DFT results

Compound & System & Functional & Remark & (0/-2) charge transition level above the VBM of amorphous InGaZnO$_{4}$ [eV] \\
\hline
an O vacancy with 2 N in place of 2 O beside it near the interface of amorphous SiO2 on amorphous InGaZnO4 & 1.2 Å into the amorphous InGaZnO4 from interface 2 & HISS & one site in one model; the glass itself may hold the carrier; the same calculation in HSE06 missed its lab check & 3.54 \\